DFT results

compound  space group  case  functional  remark  surface energy [J/m2]  measured
Zr  Fm-3m  (001) surface, 4.5 Å film  LDA  doubtful: it includes the strain energy of another functional's geometry  1.50  Zr (α (hcp), P63/mmc): mean surface energy = 1.9 J/m²